DFT results

PBE run on Al5Co2MnPtAu [Pm] finished: net spin moment = 0.13 Bohr magnetons per atom
vdW-DF run on Li2Mn3O8V [C2/m] finished: net spin moment = 0.42 Bohr magnetons per atom
PW91 run on Co3Fe5Ni2 [Cmmm], +2% biaxial strain in the (001) plane finished: net spin moment = 1.87 Bohr magnetons per atom
revTPSS run on CoNiAl2 [P4/mmm] finished: net spin moment = 0.15 Bohr magnetons per atom
PBEsol run on CoFe3Ni4Pt4 [Pmm2] finished: net spin moment = 1.27 Bohr magnetons per atom
rev-vdW-DF2 run on MoS3SeV [P3m1] finished: net spin moment = 0.13 Bohr magnetons per atom
PBE run on Cu6MnO8 [R-3m], on the lattice of Ni6MnO8 (remark: doubtful) finished: net spin moment = 0.18 Bohr magnetons per atom
PBEsol run on MnAl [Pm-3m] finished: net spin moment = 0.93 Bohr magnetons per atom